DFT results

Calculations on O vacancy in K4Na2Si6O15 (space group C2/c) (site 8f at 0.14 0.11 0.62) with HSE06 (remark: further charges may be stable) yield a transition level above valence band (+2/0) of 3.13 eV and a transition level below conduction band (+2/0) of 2.86 eV.
With r2SCAN with HSE06 band edges, we obtain for a manganese atom occupying a copper lattice site in LaCuSe2 (space group P21/c) (remark: further charges may be stable) a transition level above valence band (+1/0) of 1.42 eV and a transition level below conduction band (+1/0) of 0.31 eV.
With HSE06, we obtain for the oxygen self-interstitial in TiSn2O4 (space group P42/mbc) (remark: further charges may be stable) a transition level above valence band (0/-2) of 1.14 eV and a transition level below conduction band (0/-2) of 0.81 eV.
With r2SCAN+rVV10 with HSE06 band edges, we obtain for a lanthanum atom occupying a barium lattice site in BaCu2GeSe4 (space group P3121) a transition level above valence band (+1/0) of 1.66 eV and a transition level below conduction band (+1/0) of 0.01 eV.